Simulation summary

formula & case & method & remark & result \\
\hline
Ir(CH$_{2}$CHCH$_{2}$)(CO)$_{2}$_ads on iridium (100) & - & rev-vdW-DF2 & this method missed its lab check & formation energy (against Ir(s), CH4(g), H2O(g) and H2(g)) 3.68 eV \\
Al(C2H5)2Cp adsorbed on Al/Cu-terminated θ-CuAl2(101) & - & r2SCAN+rVV10//rev-vdW-DF2 & the same calculation in rev-vdW-DF2 missed its lab check & formation energy (against Al(C2H5)2Cp(g)) -1.56 eV; formation energy (against Al(s), CH4(g) and H2(g)) 8.11 eV \\
HCOO adsorbed on the (0001) face of ruthenium already covered with 1.3 cyclopentadienyl ligands per square nanometer & supercell area of 1.59 nm² & rev-vdW-DF2 & this method missed its lab check on clean surfaces & formation energy (against H2O(g), CH4(g) and H2(g)) 0.51 eV \\
Ga on Si's site near the interface of SiO2 on Si(001) (model 3) & 1.6 Å into the amorphous SiO2 from interface 2, at a site bonded to 4 O, Fermi level at the VBM of Si, against α-Ga and Si & HSE06 & one site in one model; a hybrid's energy for a metal is a doubtful reference; not checked against measurements & formation energy (charge -1) 3.52 eV \\
interstitial O near the interface of amorphous SiO2 on amorphous InGaZnO4 (model 2) & 6.3 Å into the amorphous InGaZnO4 from interface 2, bonded to 1 Ga + 1 In + 1 Zn at charge +2, bonded to 1 Ga + 1 In + 1 Zn at charge -2, Fermi level at the VBM of amorphous InGaZnO4, against O2 molecules & r2SCAN & one site in one model; not checked against measurements & formation energy (charge +2) 0.93 eV; formation energy (charge +1) 0.76 eV \\
V_Ge center in the near-interface region of SiO$_{2}$-on-Si$_{0.5}$Ge$_{0.5}$(001) with Si$_{0.5}$Ge$_{0.5}$ strained in plane to Si & 4.9 Å deep on the Si$_{0.5}$Ge$_{0.5}$ side of interface 1, site with 2 Ge and 2 Si bonds, E$_{F}$ = E$_{VBM}$(Si$_{0.5}$Ge$_{0.5}$), μ from Ge & r2SCAN & one site in one model; the defect moves or rebonds away from this site; its rebonding leaves an atom further out short of a bond; not converged with the cell's size; not checked against measurements & formation energy (charge -2) 3.27 eV \\
adsorbed AlH(CH$_{3}$) on IrAl(110) (mixed Al/Ir termination, CH$_{2}$CHCH$_{2}$ precoverage 2.9 nm⁻²) & supercell area of 1.02 nm² & RPBE//rev-vdW-DF2 & the same calculation in rev-vdW-DF2 missed its lab check on clean surfaces; a bond is so stretched that an adsorbate may be little more than its pieces & formation energy (against Al(s) and CH4(g)) -1.06 eV; change in adsorption energy from the clean surface (positive if weaker) 0.37 eV \\
Al(CH$_{3}$)$_{3}$I* on Al-terminated D0₂₃ (tI16) ZrAl$_{3}$(110) & - & optB88-vdW//rev-vdW-DF2 & the same calculation in rev-vdW-DF2 missed its lab check; an adsorbate has partly split & formation energy (against Al(s), CH4(g), HI(g) and H2(g)) -0.83 eV \\